{"formula": "a-SiO₂ surface, OH coverage 4.1 nm⁻²", "case": "etch step (*O)Si(OH)3 + H2O(g) → *OH + Si(OH)4(g) (H2O breaking the last Si-O back bond, with a neighbouring group of the surface as the proton's relay; once the site has reacted with 1 H2O), initial Si site coordination: 4 O at 1.61/1.62/1.63/1.64 Å, A_cell = 1.45 nm²", "xc": "r2SCAN+rVV10", "remark": "one patch of a glass that a learned potential made; one site of one small amorphous model; the surface is metastable, as it has a lower form", "zero-point energy correction to the activation barrier, relative to the adsorbed state [eV]": -0.09, "ΔZPE of adsorption before reaction [eV]": 0.12}